At the ωB97X-D3(BJ) level, the pre-reactive complex of the abstraction MoCl₅ + SiCl₃ → MoCl₄ + SiCl₄ in the gas phase (triplet spin state) shows a Mo-Cl distance (bond that the reaction breaks) of 2.22 Å, a Mo-Cl Mayer bond order (bond that the reaction breaks) of 1.14, a Si-Cl distance (bond that the reaction forms) of 3.86 Å and a Si-Cl Mayer bond order (bond that the reaction forms) of 0.00. At the ωB97X-D3(BJ) level, the reactant complex of the gas-phase reaction MoCl5 + Si(OH)(OSiH3)3 → Mo(OH)Cl4 + SiCl(OSiH3)3 (doublet; second reactant: a molecular model of a lone silanol; surface modeled: silica) shows a Mo-Cl distance (bond that the reaction breaks) of 2.33 Å, a Mo-Cl Mayer bond order (bond that the reaction breaks) of 1.00, a Si-O distance (bond that the reaction breaks) of 1.68 Å, a Si-O Mayer bond order (bond that the reaction breaks) of 0.96, a Mo-O distance (bond that the reaction forms) of 2.22 Å and a Mo-O Mayer bond order (bond that the reaction forms) of 0.29. According to ωB97X-D3(BJ), the reaction MoCl₅(g) + Si₂H₆(g) → Mo(SiH₃)Cl₄(g) + SiH₃Cl(g) has a Mo-Cl distance (reacting bond in the first reactant) of 2.28 Å, a Mo-Cl Mayer bond order (reacting bond in the first reactant) of 1.13, a Hirshfeld charge on the Mo in the first reactant of 0.65 e, a Si-Si distance (reacting bond in the second reactant) of 2.33 Å, a Si-Si Mayer bond order (reacting bond in the second reactant) of 0.95 and a Hirshfeld charge on the Si at the reaction site in the second reactant of 0.2 e. At the ωB97X-D3(BJ) level, the reaction MoO₂Cl₂(g) + SiHCl₃(g) → MoO₂(SiCl₃)Cl(g) + HCl(g) shows a Mo-Cl distance (reacting bond in the first reactant) of 2.24 Å, a Mo-Cl Mayer bond order (reacting bond in the first reactant) of 1.00, a Hirshfeld charge on the Mo in the first reactant of 0.89 e, a H-Si distance (reacting bond in the second reactant) of 1.47 Å and a H-Si Mayer bond order (reacting bond in the second reactant) of 0.94. According to ωB97X-D3(BJ), the gas-phase ligand exchange MoF6 + Al(CH3)2Cl → MoClF5 + Al(CH3)2F has a Mo-Cl distance (new bond in the first product) of 2.24 Å, a Mo-Cl Mayer bond order (new bond in the first product) of 1.19, a Hirshfeld charge on the Mo in the first product of 1.06 e, a Al-F distance (new bond in the second product) of 1.67 Å, a Al-F Mayer bond order (new bond in the second product) of 1.06 and a Hirshfeld charge on the Al in the second product of 0.65 e. At the ωB97X-D3(BJ) level, gaseous MoCl(CO)5⁻ (singlet, anion of: pentacarbonylchloromolybdenum) shows a Mo-Cl distance of 2.563 Å, a shortest Mo-C distance (center to ligand) of 1.942 Å, a longest Mo-C distance (center to ligand) of 2.044 Å, a smallest C-Mo-C angle of 90 degrees, a largest C-Mo-C angle of 180 degrees and a smallest C-Mo-Cl angle of 90 degrees. At the ωB97X-D3(BJ) level, the gas-phase reaction MoOCl4 + cyclo[OSiH2OSiH2OSiH2] → MoO(OSiH2OSiH2OSiH2Cl)Cl3 (second reactant: a molecular model of a siloxane ring of three Si; surface modeled: silica) (remark: the new group bends back onto the metal, which a surface may not allow) shows a Mo-Cl distance (broken bond, in the product) of 5.32 Å, a Mo-Cl Mayer bond order (broken bond, in the product) of 0.00, a Mo-O distance (new bond in the product) of 1.83 Å, a Mo-O Mayer bond order (new bond in the product) of 1.02, a Si-Cl distance (new bond in the product) of 2.05 Å and a Si-Cl Mayer bond order (new bond in the product) of 1.14. At the ωB97X-D3(BJ) level, the gas-phase silylation MoCl4 + SiHCl3 → Mo(SiCl3)Cl3 + HCl shows a Mo-Cl distance (reacting bond in the first reactant) of 2.22 Å, a Mo-Cl Mayer bond order (reacting bond in the first reactant) of 1.12, a Hirshfeld charge on the Mo in the first reactant of 0.61 e, a H-Si distance (reacting bond in the second reactant) of 1.47 Å and a H-Si Mayer bond order (reacting bond in the second reactant) of 0.94.